{"formula": "CdSnHg2Se4", "sg": "No. 31", "xc": "r2SCAN+SOC", "remark": "doubtful", "harmonic average of the effective mass of holes over crystal directions [m_0]": 0.905}
{"formula": "ZrNbO4F", "sg": "No. 12", "xc": "mTASK", "remark": "doubtful", "harmonic average of the effective mass of holes over crystal directions [m_0]": 4.438}
{"formula": "Pb4SnSe2Te3", "sg": "No. 44", "xc": "r2SCAN+rVV10", "remark": "doubtful", "harmonic average of the effective mass of holes over crystal directions [m_0]": 0.105}
{"formula": "ZrSn2S5Se", "sg": "No. 8", "case": "atomically thin sheet, thickness 1 layer", "xc": "DFT (LDA)", "harmonic average of the effective mass of holes over crystal directions [m_0]": 0.253}
{"formula": "InGaS3", "sg": "Cmc21", "case": "sheet, 2 layers", "xc": "LAK", "harmonic average of the effective mass of holes over crystal directions [m_0]": 1.681}
{"formula": "MgPb2S3", "sg": "P-3m1", "xc": "DFT (r2SCAN)", "harmonic average of the effective mass of holes over crystal directions [m_0]": 0.255}
{"formula": "Ba5SrTiO8", "sg": "No. 71", "xc": "hybrid DFT (HSE06)", "harmonic average of the effective mass of holes over crystal directions [m_0]": 1.070}
{"formula": "CsRbPdSe2", "sg": "No. 12", "xc": "vdW-DF-cx", "harmonic average of the effective mass of holes over crystal directions [m_0]": 1.317}
{"formula": "CsRbSr2Cl6", "sg": "Cmmm", "xc": "DFT (r2SCAN)", "remark": "doubtful", "harmonic average of the effective mass of holes over crystal directions [m_0]": 1.667}
{"formula": "ordered KTa0.5Nb0.5O3", "sg": "No. 44", "xc": "EV93", "remark": "doubtful", "harmonic average of the effective mass of holes over crystal directions [m_0]": 1.724}
{"formula": "Mg2SeI2", "sg": "No. 166", "xc": "r2SCAN+D3(BJ)", "harmonic average of the effective mass of holes over crystal directions [m_0]": 0.636}
{"formula": "Hg2SiGeO6", "sg": "R-3", "xc": "DFT (r2SCAN)", "harmonic average of the effective mass of holes over crystal directions [m_0]": 2.116, "median ħω of optical transitions [eV]": 9.040, "mixing energy relative to HgGeO3 and HgSiO3 in the R-3c structure [meV per atom]": -1.230}